DFT results

r²SCAN predicts that NbMoTe4 (Amm2) (+1.6% uniaxial strain along [100]) has a density of states within about 0.2 eV of the Fermi level of 0.519 states/eV per atom. r²SCAN gives CsRbCdNiF6 (F-43m) (spins ferromagnetic) a volume of 15.6 Å³ per atom. optB88-vdW predicts that Sn3Te4 (R-3m) (+1.5% biaxial strain in the (0001) plane) has a density of states within about 0.2 eV of the Fermi level of 0.256 states/eV per atom. PET-OMat-S (machine-learned potential) gives Ir2Pt2Cu3 (#12) a lowest optical phonon at the zone centre (negative if imaginary) of 92.41 cm⁻¹. HSE06 gives TaW6Co (P4/mmm) a volume of 15.7 Å³ per atom. PBEsol gives AuInSn (#99) (at a pressure of 4 GPa) a volume of 21.3 Å³ per atom. PET-OMAD-S+D3(BJ) (machine-learned potential) predicts that Sb2S2Se (R3m) has a formation energy of -0.33 eV per atom. SCAN predicts that Al4B3N3As4 (R3m) has a calculated band gap of 0.00 eV. r²SCAN predicts that ZnIn4P4S (#160) has a hole mass (harmonic mean over directions) of 0.228 m_e. HSE06 predicts that ordered Y2Se0.5Te2.5 (#12) (+2.4% (010) biaxial strain) has a volume of 35.2 Å³ per atom. PBEsol predicts that VFeNi2 (#123) (remark: doubtful) has a lattice constant a of 3.453 Å, a lattice constant c of 3.651 Å, a density of 8.553 g/cm³, a mean distance to the nearest neighbour of 2.441 Å, a shortest distance from V to its first shell of neighbours of 2.441 Å and a longest distance from V to its first shell of neighbours of 2.512 Å. r²SCAN gives ordered In0.4Al0.6N (#12) (+2% (001) biaxial strain) a lattice constant a of 10.27 Å, a lattice constant b of 3.103 Å, a lattice constant c of 7.561 Å, a density of 6.101 g/cm³, a mean distance to the nearest neighbour of 2.052 Å and a shortest distance from Al to its first shell of neighbours of 1.961 Å. PET-OMAD-S (machine-learned potential) predicts that HfSnO4 (Pmn21) (+2% uniaxial strain along [001]) has a volume of 12.3 Å³ per atom. r²SCAN predicts that Rh3IrAl4 (P4/mmm) has a density of states within about 0.2 eV of the Fermi level of 0.265 states/eV per atom. r2SCAN+D3(BJ) gives C9H5N (P-1) a calculated smallest direct gap of 3.160 eV. HSE03 gives Sr2PtAuGa12 (#139) a density of states within about 0.4 eV of the Fermi level of 0.250 states/eV per atom.